Computed values

According to derived from a search for surface states (r2SCAN), CuMg2AlSe4 (I-42m) (remark: may differ on a face or cut of like energy) has a share of the crystal's semilocal gap that the face keeps of 99 %.